DFT results

According to r2SCAN, In3Ir2ZrY2 (Amm2, No. 38) has an elastic constant (C44) of 38.5 GPa, an elastic constant (C55) of 55.0 GPa and an elastic constant (C66) of 62.5 GPa.

According to r2SCAN, Al6Cu2Pt (Immm, No. 71) has an elastic constant (C44) of 63.6 GPa, an elastic constant (C55) of 47.7 GPa and an elastic constant (C66) of 61.9 GPa.

At the r2SCAN level, Ti2S3 (C2/m, No. 12) shows an elastic constant (C44) of 62.6 GPa, an elastic constant (C55) of 64.0 GPa, an elastic constant (C66) of 67.8 GPa, an elastic constant (C15) of -16.3 GPa, an elastic constant (C25) of 14.4 GPa and an elastic constant (C35) of -2.1 GPa.

According to r2SCAN+U+rVV10, CrYF6 (C2/m, No. 12) (remark: elastically unstable) has an elastic constant (C11) of 187 GPa, an elastic constant (C12) of 0.1 GPa, an elastic constant (C13) of 107 GPa, an elastic constant (C22) of 60.7 GPa, an elastic constant (C23) of -0.4 GPa and an elastic constant (C33) of 143 GPa.